A neutral O vacancy (next to 2 Hg and 4 Mg) in Mg2HgZnO4 (space group P4/mmm) (32-atom cell) was studied in PBEsol, where its density of states within about 0.4 eV of the Fermi level equals 0.011 states/eV per atom.

InGa2Al2N5 (space group Cm) was studied in r2SCAN+rVV10 (remark: doubtful), where its hole mass (harmonic mean over directions) equals 1.006 m_e.